Within HSE06+BSE, YGaF6 [Fm-3m] is found to have a binding energy of the first direct exciton of 2.206 eV, a lowest optically allowed excitonic transition energy of 7.413 eV and a n at 589 nm including e–h interaction of 1.486.
Na₂ScBO₄ [#82] was studied in HSE06+BSE, where its binding energy of the first direct exciton equals 0.993 eV, its lowest optically allowed excitonic transition energy equals 5.044 eV and its n at 589 nm including e–h interaction equals 1.826.
AlNbO₄ [#65] (under uniaxial strain of -3% in the [100] direction) was studied in HSE06+BSE, where its binding energy of the first direct exciton equals 0.583 eV.
Within G0W0+BSE, KYSSe [#160] is found to have a binding energy of the first direct exciton of 0.560 eV, a lowest optically allowed excitonic transition energy of 3.870 eV and a n at 589 nm including e–h interaction of 2.345.